First-principles data

Crystal  Functional  Remark  Result
a single Pd adatom at an A step (with a square microfacet) of Re(0001)  transition-state theory on PBEsol with r2SCAN+rVV10's prefactor  the same calculation in r2SCAN+rVV10 missed its lab check on barriers  per-path rate constant for interlayer hopping down the step at 25 °C 420 s⁻¹; per-path rate constant for interlayer hopping down the step at 100 °C 39000 s⁻¹; per-path rate constant for interlayer hopping down the step at 250 °C 6.7e+06 s⁻¹; per-path rate constant for interlayer hopping down the step at 400 °C 1.2e+08 s⁻¹
single Ag adatom at a densely packed step edge of Au(100)  transition-state theory on PBEsol with r2SCAN+rVV10's prefactor  the same calculation in r2SCAN+rVV10 missed its lab check on barriers  per-path rate constant for interlayer hopping down the step at 25 °C 0.24 s⁻¹; per-path rate constant for interlayer hopping down the step at 100 °C 100 s⁻¹; per-path rate constant for interlayer hopping down the step at 250 °C 98000 s⁻¹; per-path rate constant for interlayer hopping down the step at 400 °C 4.5e+06 s⁻¹
single Cu atom adsorbed at an A-type, square-microfaceted step of Zn(0001)  transition-state theory on r2SCAN+rVV10  this method missed its lab check on barriers; the adatom is metastable, as it's lower once it enters or rearranges the surface; only a scale, as the barrier is under 3 kT  per-path rate constant for interlayer hopping down the step at 25 °C 1.8e+12 s⁻¹; per-path rate constant for interlayer hopping down the step at 100 °C 1.8e+12 s⁻¹; per-path rate constant for interlayer hopping down the step at 250 °C 1.8e+12 s⁻¹; per-path rate constant for interlayer hopping down the step at 400 °C 1.9e+12 s⁻¹
single Al atom adsorbed at an A-type, square-microfaceted step of Os(0001)  transition-state theory on PBEsol with r2SCAN+rVV10's prefactor  the same calculation in r2SCAN+rVV10 missed its lab check on barriers  per-path rate constant for interlayer hopping down the step at 25 °C 6.9e+09 s⁻¹; per-path rate constant for interlayer hopping down the step at 100 °C 2.5e+10 s⁻¹; per-path rate constant for interlayer hopping down the step at 250 °C 1.1e+11 s⁻¹
single Mn adatom at a densely packed step edge of Al(100)  transition-state theory on r2SCAN+rVV10  this method missed its lab check on barriers; the adatom is metastable, as it's lower once it enters or rearranges the surface  per-path rate constant for interlayer hopping down the step at 25 °C 0.00034 s⁻¹; per-path rate constant for interlayer hopping down the step at 100 °C 0.62 s⁻¹; per-path rate constant for interlayer hopping down the step at 250 °C 3300 s⁻¹; per-path rate constant for interlayer hopping down the step at 400 °C 380000 s⁻¹